## V/N co-substituted polar orthorhombic ZrO2, V at 3.12% of the cation sublattice and N at 1.56% of the anion sublattice, 0 GPa, Zr31VO63N quasirandom supercell, single configuration
r²SCAN results
remark: not checked against measurements
isotropic aggregate bulk modulus, (K_V + K_R)/2: 193 GPa
Hill-averaged shear modulus: 100 GPa

## gas-phase ligand exchange NbH3Cp2 + AlH3 → NbH4Cp + AlH2Cp
ωB97X-D3(BJ) results
d(Nb–H) of the new bond in the first product: 1.73 Å
BO_Mayer(Nb–H) of the new bond in product 1: 0.93
partial atomic charge (Hirshfeld) on Nb in product 1: 0.53 e
r(Al–C) for the bond formed in the second product: 2.23 Å
Mayer bond order (MBO) of the newly formed Al–C bond in the second product: 1.88
Hirshfeld (stockholder) charge on the second product's Al atom: 0.40 e